First-principles data

Formula & Space group & Case & Theory & D(E) averaged from about 0.2 eV below to about 0.2 eV above E$_F$ [states/eV per atom] \\
\hline
TiCrAs2 & Pmc21 & on the lattice of TiMoAs2 & HSE06 & 0.172 \\